Task: estimate the DFT-HSE06 result for Cr substituting for Zn in chalcopyrite ZnGeP2 (1 in 8).
Answer: theoretical maximum gap around the Fermi energy 0.660 eV, theoretical HOMO-LUMO gap 0.000 eV, cell spin magnetic moment 4 μB and largest single-site spin moment (m_max) 3.601 μB
In experiments on undoped ZnGeP2 (I-42d), the band gap is 2.2 eV.

Q: What does DFT-HSE06 give for Se substituting for C in V4AlC2 (Cmcm) (1 in 12)?
A: The density of states within about 0.4 eV of the Fermi energy is 0.410 states/eV per atom.